compound; case; method; remark; ⁷¹Ga quadrupolar coupling constant C_Q [MHz]
low-density amorphous InGaZnO4 (4.75 g/cm³); Ga atom (bonded to 4 O at 1.81 to 1.92 Å), pristine structure from quench run 8; r2SCAN with semicore states; "such values missed their lab check; a learned potential made the glass"; -18.3
Ga2O3 with an amorphous structure; Ga atom (bonded to 4 O at 1.85 to 1.89 Å), pristine structure from quench run 3; r2SCAN with semicore states; "such values missed their lab check; a learned potential made the glass"; 2.2